Calculated properties

orthorhombic CGeSi (Imm2) by r2SCAN+D3(BJ) -> D(E) averaged from about 0.2 eV below to about 0.2 eV above E_F 0.045 states/eV per atom
tetragonal Ca2InMoN (P4/mmm) by optB86b-vdW -> D(E) averaged from about 0.2 eV below to about 0.2 eV above E_F 0.906 states/eV per atom, spin polarisation near the Fermi level -41.88 %, largest local spin magnetic moment μ_spin 0.755 μ_B
cubic HfNb (Fd-3m) by hybrid DFT (HSE06) -> D(E) averaged from about 0.2 eV below to about 0.2 eV above E_F 1.285 states/eV per atom, Fermi velocity averaged over the Fermi surface 4.637 10⁵ m/s
tetragonal GaNSr (P4/nmm), uniaxially strained by -1% along [100] by r2SCAN+D3(BJ) -> D(E) averaged from about 0.2 eV below to about 0.2 eV above E_F 0.166 states/eV per atom, strain energy E_s 0.518 meV/atom, stress along the uniaxial loading direction (positive for tension) -0.900 GPa
V2Pd (P4/nmm) by HSE12+SOC -> D(E) averaged from about 0.2 eV below to about 0.2 eV above E_F 0.577 states/eV per atom
Pd2Ag2Zn (I4/mmm) by LAK -> D(E) averaged from about 0.2 eV below to about 0.2 eV above E_F 0.226 states/eV per atom
2H-S2Ta, uniaxially strained by +1.5% along [1-100] by rev-vdW-DF2 -> D(E) averaged from about 0.2 eV below to about 0.2 eV above E_F 0.799 states/eV per atom, strain energy E_s 2.419 meV/atom, stress along the uniaxial loading direction (positive for tension) 2.688 GPa
In2GaAs2Sb (P3m1), -1.6% uniaxial strain along [0001] by optB86b-vdW -> D(E) averaged from about 0.2 eV below to about 0.2 eV above E_F 0.069 states/eV per atom
tetragonal Ga2GdIr2 (I4/mmm) by hybrid DFT (HSE06) -> D(E) averaged from about 0.2 eV below to about 0.2 eV above E_F 0.387 states/eV per atom, spin polarisation near the Fermi level -12.04 %, largest local spin magnetic moment μ_spin 7.147 μ_B
tetragonal Mn3Nb2V (P4/mmm), in the TaNb2Mn3 lattice by r2SCAN+SOC -> D(E) averaged from about 0.2 eV below to about 0.2 eV above E_F 0.313 states/eV per atom
orthorhombic GeSe2 (C222) by DFT (LDA) -> D(E) averaged from about 0.2 eV below to about 0.2 eV above E_F 0.202 states/eV per atom, Fermi velocity averaged over the Fermi surface 2.401 10⁵ m/s
tetragonal MoNTi (P4/nmm) by AM05 -> D(E) averaged from about 0.2 eV below to about 0.2 eV above E_F 0.616 states/eV per atom
cubic CHf3Mg (Pm-3m) by DFT-PBEsol -> D(E) averaged from about 0.2 eV below to about 0.2 eV above E_F 0.435 states/eV per atom, arithmetic mean of the Voigt and Reuss shear moduli 97.72 GPa, polycrystalline Young's modulus (Hill) 237.6 GPa, stiffness matrix element C11 301.2 GPa, stiffness matrix element C12 58.06 GPa, stiffness matrix element C44 84.41 GPa
monoclinic FeNbTi2V2 (C2/m) by DFT-PBEsol (remark: doubtful: the average over energy may be far from the value at the Fermi level itself, and can even change the other way) -> D(E) averaged from about 0.2 eV below to about 0.2 eV above E_F 0.816 states/eV per atom
TiCuZnGe (Pmmm) by rSCAN -> D(E) averaged from about 0.2 eV below to about 0.2 eV above E_F 0.345 states/eV per atom, Fermi velocity averaged over the Fermi surface 5.615 10⁵ m/s
rhombohedral NaSbTe2Zr2 (R-3m) by DFT (r2SCAN) -> D(E) averaged from about 0.2 eV below to about 0.2 eV above E_F 0.357 states/eV per atom
Sc3AlN (Pm-3m) by DFT (r2SCAN) -> D(E) averaged from about 0.2 eV below to about 0.2 eV above E_F 0.463 states/eV per atom, arithmetic mean of the Voigt and Reuss shear moduli 93.31 GPa, polycrystalline Young's modulus (Hill) 220.7 GPa, stiffness matrix element C11 240.6 GPa, stiffness matrix element C12 53.45 GPa, stiffness matrix element C44 93.13 GPa; vs experiment: Young's modulus 249 GPa (cubic)
La2Ag3NiAl2 (P3m1) by WC -> D(E) averaged from about 0.2 eV below to about 0.2 eV above E_F 0.772 states/eV per atom
orthorhombic CoTa (Cmcm) by DFT (r2SCAN) -> D(E) averaged from about 0.2 eV below to about 0.2 eV above E_F 0.415 states/eV per atom, Fermi velocity averaged over the Fermi surface 3.052 10⁵ m/s, free-carrier plasma energy averaged over all directions 3.193 eV, direction-averaged resistivity scaling figure of merit (ρ_0λ) 21.73 10⁻¹⁶ Ω m²
cubic Cu2YZr (Fm-3m) by TM -> D(E) averaged from about 0.2 eV below to about 0.2 eV above E_F 1.148 states/eV per atom, Fermi velocity averaged over the Fermi surface 2.701 10⁵ m/s, spin polarisation near the Fermi level 30.41 %, largest local spin magnetic moment μ_spin 0.286 μ_B
cubic CuIrRhTi (F-43m) by DFT-PBEsol -> D(E) averaged from about 0.2 eV below to about 0.2 eV above E_F 1.141 states/eV per atom, Fermi velocity averaged over the Fermi surface 2.465 10⁵ m/s, arithmetic mean of the Voigt and Reuss shear moduli 63.83 GPa, polycrystalline Young's modulus (Hill) 175.9 GPa, stiffness matrix element C11 268.0 GPa, stiffness matrix element C12 225.1 GPa
trigonal As2C2HfW3 (P3m1), in the HfTa3C2As2 lattice by hybrid DFT (HSE06) -> D(E) averaged from about 0.2 eV below to about 0.2 eV above E_F 0.393 states/eV per atom
tetragonal GeNiPd (P4/nmm), (110) plane strained biaxially by +1.5% by DFT-PBEsol -> D(E) averaged from about 0.2 eV below to about 0.2 eV above E_F 0.185 states/eV per atom, strain energy E_s 6.062 meV/atom, direction-averaged in-plane stress σ_ip (positive for tension) 4.734 GPa
hexagonal S2Se2SnW (P-6m2) by r2SCAN+D3(BJ) -> D(E) averaged from about 0.2 eV below to about 0.2 eV above E_F 0.261 states/eV per atom